DFT results

According to r²SCAN+D3(BJ)-ATM, Fr3Cs3H2F4 (C2/m) has a hole mass (harmonic mean over directions) of 8.170 m_e.
At the PBEsol level, manganese hexafluorozirconate (R-3, #148) (remark: without LO-TO splitting) shows a top optical phonon of 627 cm-1.
According to rVV10, hafnium tin selenide (Hf2SnSe6) (P-3m1, #164) (+1.5% biaxial strain in the (0001) plane, other dimensions held) has an energy relative to the unstrained cell of 4.719 meV/atom and a mean in-plane stress, positive in tension of 1.855 GPa.
At the HISS level, tin molybdenum sulfide (SnMoS4) (R3m, #160) shows a computed band gap of 0.54 eV.